{"formula": "a-InGaZnO₄ cooled at a rate of 3 × 10¹² K/s", "case": "In atom (bonded to 5 O; 2.69 Å from the defect) at interstitial H (charge +1; as a hydroxyl; nearest metals In at 2.5 Å, In at 2.7 Å, In at 2.7 Å, Zn at 2.7 Å and Ga at 2.7 Å)", "xc": "LAK on r²SCAN geometries", "remark": "such values missed their lab check, which had only other elements; a learned potential made the glass", "quadrupole coupling C_Q of ¹¹⁵In [MHz]": 365}
{"formula": "polar orthorhombic (Pca21) Hf₀.₅Zr₀.₅O₂ with Ga on 6.25% of the cation sites and compensating vacancies on 1.56% of the O sites", "case": "fully relaxed, one Hf₁₅Zr₁₅Ga₂O₆₃ special quasirandom structure (SQS), single-domain, x_1 along the long axis and x_3 along P, with P referenced to fluorite", "xc": "r²SCAN+rVV10", "remark": "not checked against measurements", "piezoelectric constant e33 [C/m²]": -1.24, "piezoelectric constant e31 [C/m²]": -1.51, "piezoelectric constant e32 [C/m²]": -1.61, "piezoelectric constant e15 [C/m²]": -0.23, "piezoelectric constant e24 [C/m²]": 0.89}
{"formula": "bare W(110) surface", "case": "reaction [C5H4N]* + Hf(NEtMe)4 → NEtMe* + [C5H4N]Hf(NEtMe)3* (Hf(NEtMe)4 = tetrakis(ethylmethylamido)hafnium) at a full inhibitor layer of pyridine (bound by pyridine → C5H4N* + ½ H2; 4.7 per nm²), in-plane cell area 1.48 nm², pressure of the gas 10 Pa", "xc": "transition-state theory on optB88-vdW//r²SCAN+rVV10", "remark": "not checked against measurements; a structure isn't fully relaxed; from a constrained structure, not a true saddle; the final products' energy is unknown; with estimated vibrations", "log10 of the net rate per site in s⁻¹, ignoring competing reactions (150 °C)": -76.8, "log10 of the net rate per site in s⁻¹, ignoring competing reactions (250 °C)": -63.6, "log10 of the net rate per site in s⁻¹, ignoring competing reactions (350 °C)": -54.5}
{"formula": "alpha-Ga₂O₃", "sg": "R3̄c", "case": "point defect La_Ga, Δμi = 0 for all elements, relative to the elemental phases", "xc": "r²SCAN with HSE06 band edges", "remark": "not checked against measurements", "formation energy with Fermi level in mid gap [eV]": -1.54, "most stable charge with Fermi level in mid gap [e]": 0.00}
{"formula": "fluorinated bixbyite In2O3(111), with 3.4 bridging F per nm²", "case": "surface In atom (bonded to 5 O; 1.2 Å below the surface's top heavy atom; one of 3 alike)", "xc": "HSE06 ΔSCF on r²SCAN+rVV10 geometries", "remark": "its lab check passed, but had no case like this; its calibration, in a metal, may not carry over", "core-level In 3d5/2 binding energy (from the vacuum level, calibrated to one measured line) [eV]": 450.00}
{"formula": "wurtzite AlN, 180° domain wall, (213̄0) wall plane", "case": "IDB* inversion domain boundary, kinks every 2½ unit cells, wall step by motion of these kinks, biaxial strain of -1% normal to the c axis", "xc": "r²SCAN+rVV10", "mean bond length of Al (inside a domain) [Å]": 1.880, "mean bond length of Al (at the wall) [Å]": 1.872, "mean bond length of Al (at the moving wall's transition state) [Å]": 1.869}
{"formula": "La/Al co-substituted Sr₄Ti₃O₁₀ (Ruddlesden-Popper phase, 2 La replacing Sr and 2 Al replacing Ti in 2 f.u.)", "case": "lowest arrangement found, stress-free, space group C2, the ideal Ruddlesden-Popper cell's axes a ≤ b", "xc": "PBEsol on r²SCAN+rVV10 geometries", "remark": "not checked against measurements", "mean Born effective charge of Sr along a [e]": 2.46, "mean Born effective charge of Sr along b [e]": 2.46, "mean Born effective charge of Sr along c [e]": 2.81, "mean Born effective charge of La along a [e]": 4.45, "mean Born effective charge of La along b [e]": 4.44, "mean Born effective charge of La along c [e]": 3.74}
{"formula": "monoclinic As₂Se₃", "case": "point defect Taᵢ", "xc": "r²SCAN+rVV10", "remark": "the spin is unsure; a lower state may be missing", "unpaired electrons (charge +4)": 1, "unpaired electrons (charge +1)": 0.0, "unpaired electrons (charge -1)": 0.0, "unpaired electrons (charge -2)": 1, "local moment on the Ta atom (charge +4, in its PAW sphere) [μB]": 0.50, "local moment on the Ta atom (charge -2, in its PAW sphere) [μB]": 0.17}
{"formula": "N-vacancy defect near the interface between Si₄O₅N₂ and Si(001)", "case": "depth 1.9 Å from interface 2 into amorphous Si₄O₅N₂, site bonded to 3 Si, EF at VBM(Si), relative to gas-phase N₂ molecules", "xc": "r²SCAN", "remark": "one site in one model; not checked against measurements", "formation energy (charge -1) [eV]": 5.97}
{"formula": "bare TiN(100) versus amorphous Si3N4 with 4.3 NH2 and 4.3 NH per nm²", "case": "initial uptake of (1-ethyl-1,4-cyclohexadiene)(ethylbenzene)ruthenium after the inhibitor acetylacetone (enol) (100 Pa; a full layer wherever it stays), precursor at 10 Pa", "xc": "transition-state theory on r²SCAN+rVV10 (no better than guessing on published processes)", "remark": "this method missed its lab check on sticking probabilities; first steps on ideal surfaces, not a film's selectivity; one patch of a glass that a learned potential made; the slab has a lower form; this approach missed its lab check on selectivity; uptake on Si3N4 is rough; uptake on TiN(100) may be too low", "log10 of the uptake rate on TiN(100) over that on Si3N4 (250 °C)": -34.3, "log10 of the uptake rate on TiN(100) over that on Si3N4 (350 °C)": -29.2}
{"formula": "Cl at the bcc Mo Σ17 (530)[001] symmetric tilt grain boundary", "case": "one segregated atom for every 0.87 nm² of boundary", "xc": "r²SCAN", "remark": "only its sign was checked against measurements", "Rice-Wang change in the work of separation per solute atom (negative if embrittling) (solute at its most stable site on either fracture surface) [eV]": -4.45, "change in the work of separation per area (solute at its most stable site on either fracture surface) [J/m²]": -0.82}
{"formula": "Si2N2O", "sg": "Cmc21", "case": "Sb on Si's site, in its lowest form at each charge", "xc": "HSE", "remark": "not checked against measurements", "relaxation volume (charge 0) [Å³]": 11.0}
{"formula": "N vacancy near the interface of Si₃N₄ on the polar faces of Al₀.₂₅Ga₀.₇₅N", "case": "3.7 Å from the N-face Al₀.₂₅Ga₀.₇₅N (0001̄) interface (interface 2) into the amorphous Si₃N₄, bonded to 3 Si", "xc": "r²SCAN", "remark": "one site in one model; a metastable level in HSE06; includes a wider rearrangement of the stack; the carrier is trapped on other atoms nearby; not converged with the cell's size; the same calculation in HSE06 missed its lab check", "transition level above valence band of Al0.25Ga0.75N (+1/0) [eV]": 1.05}
{"formula": "3C-SiC (F-43m) with In on 6.25% of the Si sites (3.0×10²¹ cm⁻³)", "case": "periodic array of neutral dopants, at the undoped r2SCAN lattice, no spin-orbit coupling", "xc": "r²SCAN", "remark": "not checked against measurements", "Fermi level below the valence band edge (undoped host with as many holes in rigid bands) [eV]": 0.263, "density of states at the Fermi level (undoped host with as many holes in rigid bands) [per eV per cm³]": 1.6e+22}
{"formula": "a-SiO₂ (4.1 OH/nm²)", "case": "reaction [C2H3O2]* + Mo(NMe2)4 → NMe2* + [C2H3O2]Mo(NMe2)3 (Mo(NMe2)4 = tetrakis(dimethylamido)molybdenum) at a full inhibitor layer of acetic acid (bound by AcOH + OH* → C2H3O2* + H2O; 3.4 per nm²), less one molecule per cell,, lateral cell area: 1.45 nm²", "xc": "optB88-vdW//r²SCAN+rVV10", "remark": "not checked against measurements; one patch of a glass that a learned potential made; the slab has a lower form", "reaction energy (from the separated reactants to the adsorbed products) [eV]": -1.07, "reaction energy (from the separated reactants to the separated products) [eV]": -0.15}
{"formula": "zinc-blende SiGe", "sg": "F-43m", "case": "vacancy of Si, an ordered alloy, charge -3, spin 1/2, about C2v symmetry, nucleus: Ge with 4 Si at 2.40 to 2.41 Å, 4.16 Å from the atom with the most spin, mean of 4 alike", "xc": "DD-PBE0 on HSE06 geometries", "net spin on the atom (in its Voronoi cell) [electrons]": 0.017}
{"formula": "amorphous In-Ga-Zn oxide (In:Ga:Zn = 3:1:2)", "case": "H atom (neighbours Zn at 1.71 Å (which has 4 O), In at 1.88 Å (4 O); nearest O at 2.55 and 2.59 Å) at interstitial H (charge -1; as H on metal; nearest metals Zn at 1.7 Å, In at 1.9 Å, In at 2.8 Å, Zn at 3.0 Å and Zn at 3.2 Å)", "xc": "LAK on r²SCAN geometries", "remark": "such values missed their lab check, which had only other elements; a learned potential made the glass; usually not the lowest form at this charge; includes a lasting rearrangement of the glass", "quadrupole coupling C_Q of ²H [MHz]": 0.053, "field-gradient asymmetry η": 0.57}
{"formula": "Ru(0001), with a quarter layer of O in hcp hollows (2×2)", "case": "Ru atom (in O2Ru; bonded to 2 O, and to 2 Ru of the surface) of reacted RuO4 (split into O2Ru (on Ru) and 2 × O (on Ru)), coverage 0.99 per nm²", "xc": "RPBE ΔSCF on r²SCAN+rVV10 geometries", "remark": "not checked against measurements; other products may be lower; less sure for a transition metal in a compound", "core-level Ru 3d5/2 binding-energy shift (relative to Ru bonded to 4 O in gaseous RuO4, after adding the adsorbate-free surface's work function) [eV]": -8.84}
{"formula": "α-Al2O3", "sg": "R-3c", "case": "Fe on Al's site", "xc": "DD-RSH-CAM", "remark": "less sure for a partly filled d or f shell; a charge may not be stable; the carriers may be the host's own; the host's gap may be too wide; this method missed its lab check", "transition level above valence band (+3/+2) [eV]": 0.97, "transition level below conduction band (+3/+2) [eV]": 9.01}
{"formula": "gas-phase dissociative ionization e⁻ + ScCp2 → ScCp + Cp⁺ + 2 e⁻", "xc": "r²SCAN-D4//ωB97X-D3(BJ)", "remark": "not checked against measurements", "thermochemical threshold energy at 0 K [eV]": 12.54}
{"formula": "isolated neutral Al–Re atom pair", "case": "lowest electronic state found, unrestricted calculation", "xc": "scalar-relativistic r²SCAN", "remark": "spin-contaminated, so the true ground state's may differ", "net number of unpaired spins (0.7 Å apart)": 0.00, "net number of unpaired spins (0.8 Å apart)": 0.00, "net number of unpaired spins (2.2 Å apart)": 4}
{"formula": "cubic Nb", "sg": "Im3̄m", "case": "point defect Ti_Nb", "xc": "optB86b-vdW on r²SCAN geometries", "remark": "not checked against measurements", "solution energy (against bulk Ti) [eV]": 0.07}
{"formula": "interstitial O in amorphous In-Ga-Zn oxide (In:Ga:Zn = 2:1:3)", "case": "at a site where it rests at charge 0 as a peroxide ion, with O bonded to In at 2.16 Å, In at 2.25 Å, In at 2.29 Å, and O bonded to Zn at 2.07 Å, Zn at 2.10 Å", "xc": "HSE", "remark": "a learned potential made the glass; not checked against measurements, and a related check on crystals missed; the RPA puts such levels lower in energy; one site in one model; includes a lasting rearrangement of the glass", "transition level below conduction band (0/-2) [eV]": 0.77}
{"formula": "β-Si3N4", "sg": "P63/m", "case": "Be on Si's site, charge -2, no free-carrier scattering, averaged over directions", "xc": "r²SCAN + T-matrix and Boltzmann transport", "remark": "this method missed its lab check on dopants that give free carriers; the defect's scattering is probably a little low; the change in the bonds probably reaches beyond the atoms calculated; this method makes the pure crystal's conductivity far too high; a defect's relative effect may be much too large", "threshold defect concentration (lowering the lattice thermal conductivity at 300 K by 10%) [cm⁻³]": 3.5e+19, "threshold defect concentration (lowering the lattice thermal conductivity at 300 K by 50%) [cm⁻³]": 5.8e+20}